1. trigonal Cl3 Cu3 H6 O6 Y1 (space group P3̄m1, No. 164): r²SCAN (remark: not the ground state) a 6.759 Å, length of lattice vector c 5.594 Å
2. tetragonal P2 Pd5 Sr2 (space group P4/mmm, No. 123): r²SCAN a 4.270 Å, length of lattice vector c 8.858 Å
3. monoclinic As3 Ga2 In5 P4 (space group Cm, No. 8): r²SCAN a 7.179 Å, cell parameter along the b axis 4.145 Å, length of lattice vector c 23.95 Å
4. rhombohedral Bi1 Mg2 O6 Rh1 (space group R3, No. 146): r²SCAN a 5.264 Å, length of lattice vector c 14.08 Å
5. NiAs-type IrSb, Ru_{Ir} center, site fraction 1/24: r²SCAN a 4.023 Å, length of lattice vector c 5.571 Å, doped-site bond distance d_avg, averaged over the 8 nearest neighbours 2.719 Å, per-atom volume change ΔV/V0 -0.140 %
6. orthorhombic Al1 As8 In7 (space group Pmm2, No. 25), Si_{As} center (site 5 of 6), x_Si = 6.25%: r²SCAN a 4.248 Å, cell parameter along the b axis 8.539 Å, length of lattice vector c 12.20 Å, doped-site bond distance d_avg, averaged over the 4 nearest neighbours 2.590 Å, per-atom volume change ΔV/V0 -0.195 %
7. orthorhombic Cu1 La1 Pd1 Sb2 (space group Cmme, No. 67): r²SCAN a 6.563 Å, cell parameter along the b axis 6.570 Å, length of lattice vector c 10.39 Å
8. orthorhombic C2 N4 Ti3 Zr3 (space group Pmm2, No. 25), Hf_{Zr} center (next to 6 N), x_Hf = 8.33%: r²SCAN a 3.151 Å, cell parameter along the b axis 4.472 Å, length of lattice vector c 9.471 Å, doped-site bond distance d_avg, averaged over the 6 nearest neighbours 2.209 Å, per-atom volume change ΔV/V0 -0.245 %
9. murdochite-type Mg₆MnO₈, Na_{Mg} center, x_Na = 4.17%: r²SCAN a 8.387 Å, doped-site bond distance d_avg, averaged over the 6 nearest neighbours 2.203 Å, per-atom volume change ΔV/V0 0.865 %
10. S1 Ta2, isolated sheet: r²SCAN a 3.319 Å, height difference Δz between the highest and lowest atoms 6.932 Å
11. cubic Al1 V3 (space group Pm3̄n, No. 223), Mo_{Al} center, x_Mo = 25%: GGA-PBEsol a 4.754 Å, doped-site bond distance d_avg, averaged over the 12 nearest neighbours 2.667 Å, per-atom volume change ΔV/V0 0.148 %
12. rhombohedral As2 Li4 Sr1 (space group R3̄m, No. 166): r²SCAN a 4.401 Å, length of lattice vector c 24.05 Å